r²SCAN + one-dimensional multiphonon theory with HSE06 coupling run on diamond cubic Si (Fd-3m), interstitial C next to interstitial O, net spin 1 μB at charge +1 and 0 μB at charge 0 (remark: other routes probably dominate; such values missed their lab check badly, and real capture can be far faster) finished: direct multiphonon-emission cross section for conduction-band electron capture at 300 K, q = +1 = 2e-20 cm², hole-capture cross section of the 0 charge state at 300 K, direct multiphonon process = 3.1e-15 cm²
B2GP-PLYP-D3(BJ)//ωB97X-D3(BJ) run on gas-phase ion-pair formation e⁻ + TaCl5(py) → TaCl5⁻ + pyridine⁺ + e⁻, py: pyridine (remark: not checked against measurements) finished: reaction threshold energy from thermochemistry at 0 K = 8.08 eV
r²SCAN+rVV10 run on a single Pd adatom on bare WC(0001), ending in W, unreacted with the surface (remark: this method missed its lab check) finished: E_bind vs. free atom (> 0 if bound) = 4.87 eV
ωB97M-V//ωB97X-D3(BJ) run on gaseous Ru(PhEt)(chd), name: (1,3-cyclohexadiene)(ethylbenzene)ruthenium (remark: not checked against measurements; the ion is at best metastable) finished: EA_adiab = -0.63 eV, E(neutral) − E(anion) at the anion's equilibrium geometry = 0.22 eV
TASK run on In_Hf defect near the interface between amorphous HfO2 and the amorphous InGaZn4O7 beneath it, layer: amorphous HfO2, distance from interface 1: 0.7 Å, bonded atoms: 5 O (remark: one site in one model; the same calculation in HSE06 missed its lab check) finished: Hubbard U of the defect level, U_eff, with q = 0 as the middle charge state = 0.02 eV
r²SCAN ΔSCF on HSE06 geometries run on layer of (100)-oriented o-Hf0.5Zr0.5O2 with an amorphous SiO2 underlayer, O atom (bonded to 1 Zr at 2.08 Å and 2 Hf at 2.10 to 2.23 Å; 1.9 Å into the orthorhombic Hf0.5Zr0.5O2 from the interface) in a stack (remark: atoms' shifts narrowly missed their lab check; one small model of the interface; the alloy is an ordered stand-in) finished: O 1s core-level shift relative to the mean binding energy inside orthorhombic Hf0.5Zr0.5O2 = 0.05 eV
RPBE run on (21-33) twin boundary in osmium with the hexagonal close-packed structure (remark: not checked against measurements) finished: work of separation per unit area = 4.83 J/m2
HSE06 on r²SCAN geometries run on amorphous GaZnO_x (Ga/Zn = 1/5), O atom (bonded to 1 Ga and 2 Zn; 3.91 Å from the defect) at an O vacancy (charge +2; the missing O was bonded to 1 Ga and 2 Zn; nearest metals Zn at 2.0 Å, Ga at 2.0 Å, Zn at 2.5 Å, Zn at 3.2 Å and Ga at 3.2 Å) (remark: such values missed their lab check; a learned potential made the glass) finished: C_Q(¹⁷O) = 4.16 MHz